K3YNp2S6 (C2/m, no. 12) by r2SCAN+rVV10 => electron m* (∥ b) 0.34 m₀, electron mass parallel to the a-axis 0.34 m₀, me* (⊥ ab) 0.76 m₀
Pr2(CN2)3 (C2/m) by r2SCAN => me* (⊥ ab) 0.33 m₀, electron m* (∥ b) 2.3 m₀, electron mass parallel to the a-axis 3.3 m₀
KNa2ScBr6 (R3) by r2SCAN+rVV10 => in-plane electron effective mass m*ab 28 m₀, conduction-band effective mass along c 17 m₀
C19H16O2 (P-1, no. 2) by r2SCAN+rVV10 => effective mass mn* for electrons 11° away from the c axis 2.4 m₀, me* at 21° from the (010) plane normal 9.6 m₀, electron effective mass along a direction 19° from [100] 10 m₀
P4ON6 (Pc, no. 7) by r2SCAN => electron effective mass along an axis tilted 3 degrees from [10−1] 0.64 m₀, electron m* (∥ b) 1.2 m₀, electron effective mass along an axis tilted 23 degrees from [101] 1.4 m₀
KTlReCl6 (P-31c, no. 163) by r2SCAN+rVV10 => in-plane electron effective mass m*ab 8.6 m₀, conduction-band effective mass along c 33 m₀
NiFe3Sb2(PO4)6 (R3, no. 146) by r2SCAN+U => in-plane electron effective mass m*ab 5.6 m₀
C18H14ClP (P-1, no. 2) by r2SCAN+rVV10 => electron effective mass along an axis tilted 20 degrees from [1−11] 3.0 m₀, electron effective mass along an axis tilted 20 degrees from [111] 5.0 m₀, electron effective mass along an axis tilted 18 degrees from [11−1] 5.9 m₀